Cr2 Dy1 Si2 (I4/mmm, no. 139) by DFT (r2SCAN) → Dy 5d electron count per atom (filled states) 2.3, barycentre of the filled part of the Dy 5d band referenced to the Fermi energy -2.47 eV, Cr 3d electron count per atom (filled states) 5.0, barycentre of the filled part of the Cr 3d band referenced to the Fermi energy -1.99 eV, Si 3p electron count per atom (filled states) 3.1, barycentre of the filled part of the Si 3p band referenced to the Fermi energy -3.04 eV
As3 Ba1 Cu5 (Cmcm, no. 63) by DFT (r2SCAN) → plasma frequency ωp 3.39 eV, RMS Fermi velocity 4.54 ×10⁵ m/s, ρ0 × λ 20.8 ×10⁻¹⁶ Ω m², minimum plasma frequency 2.20 eV, maximum plasma frequency 4.30 eV, figure of merit ρλ along the optimal transport axis 13.2 ×10⁻¹⁶ Ω m²
Cr1 F6 La1 (Fm-3m, no. 225) by r2SCAN+U shifted to the HSE06 gap → direct absorption edge (α = 10 μm⁻¹) 8.60 eV, α at 589 nm (direct transitions only) 0.00 per μm, theoretical maximum power conversion efficiency of a 0.5 μm thick solar cell from direct absorption 0.0 %
K1 Na1 P2 Pt1 (Cmcm, no. 63) by DFT (r2SCAN) → electron effective mass m* 0.18 mₑ
Mg2CoNpO6 (R3) by r2SCAN+U shifted to the HSE06 gap → no(589 nm) 2.23, nc(589 nm) 2.25
KTcBrCl6 (C2) by r2SCAN+rVV10 → E_above_hull 72 meV atom⁻¹, cohesive energy per atom 2.98 eV per atom, theoretical density 2.64 g/cm^3
Ca6Pt5Ag (Cmmm) by DFT (r2SCAN) → mean atomic volume 21.4 Å³/atom
Ag3 Sn4 Sr2 Zn1 (P-4m2, no. 115) by DFT (r2SCAN) → optical dielectric constant (real part, 633 nm) 2.5, ε2 at 633 nm 10
B2 Ca3 Ir7 (R-3m, no. 166) by DFT (r2SCAN) → E_f -0.53 eV per atom
Co4 Ni1 Pt5 (P4/mmm, no. 123) by DFT (r2SCAN) → calculated Eg (with SOC) 0.00 eV
As2 Bi2 In1 Pd7 (C2/m, no. 12) by DFT (r2SCAN) → optical dielectric constant (real part, 633 nm) -14, ε2 at 633 nm 22
Ir1 Se3 Sn1 (P21/m, no. 11) by r2SCAN+rVV10 → unscreened Drude ħω_p 1.76 eV, minimum Drude plasma frequency over polarization directions 1.42 eV, energy of the lowest-lying plasmon 19.35 eV, interband absorption onset energy 0.32 eV, solar absorptivity of the opaque material 58 %, fraction of daylight transmitted by a 10-nm-thick film 33 %
ZrNbRh6 (P63/mmc) by DFT (r2SCAN) → Zr 4d electron count per atom (filled states) 2.9, barycentre of the filled part of the Zr 4d band referenced to the Fermi energy -3.03 eV, Nb 4d electron count per atom (filled states) 4.0, barycentre of the filled part of the Nb 4d band referenced to the Fermi energy -2.77 eV, Rh 4d electron count per atom (filled states) 8.2, barycentre of the filled part of the Rh 4d band referenced to the Fermi energy -2.81 eV
Cu1 Ir2 Sn4 (R-3m, no. 166) by DFT (r2SCAN) → modulus of rigidity 39.7 GPa, elastic modulus (E) 107 GPa, negative ratio of transverse to axial strain 0.35, theoretical density 10.8 g/cm^3, bulk modulus (K) 115 GPa, universal anisotropy index (5G_V/GR + KV/KR − 6) 0.40
Fe2RhGe (F-43m) by DFT (r2SCAN) → absorption cross section per particle volume (C_abs/V) for a small sphere immersed in water, 400 to 700 nm 16 μm²/μm³, absorption cross section per particle volume (C_abs/V) for a small sphere immersed in water, 700 to 1350 nm 5.1 μm²/μm³
Ge5 La12 Sn1 (Immm, no. 71) by DFT (r2SCAN) → highest spin moment in any atom-centred sphere 0.25 μB
AlB2-type GdB2 by DFT (r2SCAN) → electronic DOS at the Fermi energy 0.42 per eV per atom
Gd1 K1 Na1 O5 Ta1 (P4/nmm, no. 129) by r2SCAN shifted to the HSE06 gap → direct absorption edge (α = 1 μm⁻¹) 6.08 eV, calculated blueshift of the absorption onset from the bandgap 1.22 eV, direct absorption edge (α = 10 μm⁻¹) 6.38 eV, α at 589 nm (direct transitions only) 0.00 per μm, theoretical maximum power conversion efficiency of a 0.5 μm thick solar cell from direct absorption 0.0 %
Co2 Pt1 Se6 (C2/m, no. 12) by r2SCAN+rVV10 → electronic DOS at the Fermi energy 0.50 per eV per atom
C9H12N2O5 (P21) by r2SCAN+rVV10 → b-axis hole effective mass 7.5 mₑ, hole effective mass mh* at 28° to the [10−1] axis 11 mₑ, hole effective mass mh* at 19° to the [101] axis 38 mₑ
2H-MoSe2 (P63/mmc, no. 194) by hybrid DFT (HSE06) → calculated energy gap 1.48 eV [lab value: band gap = 1.1 eV (indirect)]
SrZnTeO5 (C2/c) by DFT (r2SCAN) → mean atomic volume 13.6 Å³/atom
I8 Na2 Pb3 (C2/m, no. 12) by r2SCAN+rVV10 → E_above_hull 29 meV atom⁻¹, cohesive energy per atom 2.72 eV per atom, theoretical density 5.25 g/cm^3, spin-orbit-corrected formation energy per atom -0.866 eV per atom
La1 Sc1 Zn2 (P4/mmm, no. 123) by DFT (r2SCAN) → mean atomic volume 22.1 Å³/atom